Relaxed structures from a DFT study of the gas-phase ligand exchange Pt(CH3)2(cod) + Al(N(CH3)2)3 → Pt(N(CH3)2)(CH3)(cod) + Al(N(CH3)2)2(CH3); cod: 1,5-cyclooctadiene

They can include metastable forms and fragments. Learned potentials proposed many of the starting structures.

A free molecule (11 C, 21 H, 1 N and 1 Pt atoms, singlet), relaxed in ωB97X-D3(BJ):
34
pbc="F F F"
Pt 0.408 0.239 -0.386
C 1.86 0.431 -1.82
H 1.515 1.137 -2.592
H 2.796 0.821 -1.392
H 2.081 -0.527 -2.318
C 1.569 3.065 -0.533
H 2.577 3.001 -0.067
H 1.235 4.115 -0.423
H 1.688 2.881 -1.607
N 0.598 2.175 0.069
C 0.214 2.7 1.363
H 1.025 2.637 2.121
H -0.058 3.771 1.282
H -0.665 2.193 1.783
C -1.646 0.13 0.556
H -1.917 1.186 0.635
C -0.772 -0.384 1.492
H -0.384 0.294 2.256
C -0.57 -1.865 1.758
H -0.388 -2.004 2.834
H -1.5 -2.408 1.539
C 0.609 -2.45 0.966
H 0.521 -3.55 0.895
H 1.543 -2.25 1.515
C 0.766 -1.85 -0.416
H 1.757 -2.017 -0.851
C -0.283 -1.559 -1.314
H -0.009 -1.493 -2.372
C -1.754 -1.861 -1.048
H -1.842 -2.766 -0.429
H -2.244 -2.107 -2.002
C -2.494 -0.677 -0.404
H -2.825 0.012 -1.197
H -3.411 -1.021 0.108

The products' complex (1 Al, 16 C, 36 H, 3 N and 1 Pt atoms, singlet), relaxed in ωB97X-D3(BJ):
57
pbc="F F F"
Pt -1.262 -0.508 0.856
C -1.909 -2.34 0.203
H -1.172 -2.821 -0.452
H -2.114 -3.025 1.041
H -2.848 -2.208 -0.359
C 1.478 -2.06 -0.513
H 1.288 -2.088 0.573
H 2.549 -2.291 -0.659
H 0.916 -2.903 -0.947
C -2.041 -0.998 2.808
H -2.813 -1.752 2.629
C -0.711 -1.428 2.702
H -0.544 -2.482 2.458
C 0.503 -0.728 3.27
H 1.379 -1.102 2.718
H 0.645 -1.036 4.321
C 0.459 0.805 3.157
H 1.488 1.189 3.206
H -0.073 1.247 4.011
C -0.165 1.282 1.86
H 0.531 1.536 1.049
C -1.495 1.603 1.717
H -1.788 2.182 0.84
C -2.568 1.495 2.778
H -3.541 1.529 2.263
H -2.535 2.386 3.431
C -2.492 0.21 3.617
H -3.487 -0.001 4.035
H -1.826 0.341 4.481
Al 1.084 -0.318 -1.372
C -1.082 1.512 -1.402
H -2.146 1.803 -1.339
H -0.494 2.128 -0.715
H -0.738 1.74 -2.426
N -0.889 0.081 -1.124
C -1.613 -0.653 -2.178
H -2.706 -0.573 -2.051
H -1.34 -0.243 -3.162
H -1.336 -1.712 -2.181
C 1.459 0.703 -4.097
H 1.68 1.636 -3.559
H 2.297 0.538 -4.808
H 0.555 0.887 -4.724
N 1.297 -0.404 -3.189
C 1.101 -1.637 -3.914
H 1.951 -1.858 -4.594
H 1.007 -2.491 -3.225
H 0.187 -1.625 -4.551
C 2.994 0.73 0.448
H 3.014 1.463 1.285
H 2.817 -0.265 0.881
H 4.02 0.724 0.021
N 1.978 1.064 -0.529
C 2.213 2.394 -1.042
H 3.196 2.495 -1.551
H 2.202 3.154 -0.229
H 1.443 2.693 -1.768

The reactants' complex (1 Al, 16 C, 36 H, 3 N and 1 Pt atoms, singlet), relaxed in ωB97X-D3(BJ):
57
pbc="F F F"
Pt -0.396 -1.665 -0.26
C 1.445 -1.629 -1.176
H 1.536 -0.888 -1.98
H 1.598 -2.62 -1.641
H 2.264 -1.462 -0.456
C -1.18 -0.971 -2.03
H -0.754 0 -2.331
H -0.925 -1.685 -2.832
H -2.279 -0.871 -2
C -2.367 -2.382 0.528
H -2.939 -2.572 -0.386
C -2.192 -1.058 0.893
H -2.659 -0.302 0.258
C -1.691 -0.544 2.223
H -2.532 -0.445 2.933
H -1.312 0.471 2.038
C -0.563 -1.389 2.846
H -0.973 -2.223 3.433
H -0.012 -0.761 3.563
C 0.423 -1.922 1.82
H 1.387 -1.412 1.775
C 0.348 -3.157 1.201
H 1.267 -3.539 0.743
C -0.756 -4.18 1.36
H -0.555 -4.814 2.243
H -0.708 -4.848 0.486
C -2.168 -3.574 1.45
H -2.403 -3.284 2.483
H -2.902 -4.35 1.183
Al 0.75 1.821 -0.658
C -0.255 2.8 -3.111
H 0.192 3.532 -3.812
H -0.937 2.155 -3.705
H -0.868 3.366 -2.394
N 0.769 2.035 -2.428
C 1.654 1.374 -3.364
H 1.116 0.638 -3.995
H 2.455 0.833 -2.841
H 2.133 2.102 -4.048
C -2.05 2.294 -0.192
H -2.432 3.299 -0.468
H -2.14 1.647 -1.077
H -2.737 1.901 0.584
N -0.684 2.338 0.281
C -0.552 3.131 1.487
H 0.502 3.208 1.793
H -1.12 2.698 2.337
H -0.932 4.163 1.344
C 2.343 1.1 1.6
H 2.855 1.827 2.263
H 1.335 0.929 2.008
H 2.904 0.146 1.679
N 2.27 1.57 0.237
C 3.581 1.751 -0.35
H 4.211 2.421 0.268
H 4.129 0.792 -0.456
H 3.503 2.207 -1.349
